Simulation summary

PET-OMat-S (machine-learned potential) predicts that Sn3Sb4 (P63/m) has a lowest optical phonon at the zone centre (negative if imaginary) of 23.02 cm⁻¹.
DFT (PBE) gives VHfCN (R3m) a density of 10.09 g/cm³, a mean distance to the nearest neighbour of 2.159 Å, a lattice constant a of 3.108 Å, a lattice constant c of 15.09 Å and a mean distance from the V site to its 6 nearest neighbours of 2.145 Å.
GFN1-xTB (tight binding) predicts that InB₃N₂P₂ (Imm2) (remark: doubtful: it relaxed to a cell whose proportions differ from the given one's by over 8%) has a volume of 13.2 Å³ per atom.
GW (G0W0 from PBE) predicts that sodium germanate (Cmc2₁) has a calculated smallest direct gap of 5.917 eV.
r2SCAN meta-GGA gives tetragonal strontium stannate a calculated band gap of 2.51 eV. In the lab, SrSnO3 (Pnma) shows a band gap of 4.16 eV.
GW (G0W0 from LDA) gives aluminum tantalate (Cmmm) a calculated smallest direct gap of 3.735 eV.
DFT (PBE) predicts that CoGe2 (P-3m1) has a density of 7.594 g/cm³, a mean distance to the nearest neighbour of 2.422 Å, a lattice constant a of 3.032 Å, a lattice constant c of 5.609 Å and a mean distance from the Ge site to its 3 nearest neighbours of 2.422 Å. When CoGe2 (face-centered orthorhombic) is measured, the density is 7.5 g/cm³.
DFT (PBEsol) predicts that WMo (Cmmm) (+1.6% biaxial strain in the (100) plane) has a longest distance from Mo to its first shell of neighbours of 2.742 Å and a strain normal to the (100) plane of -1.183 %.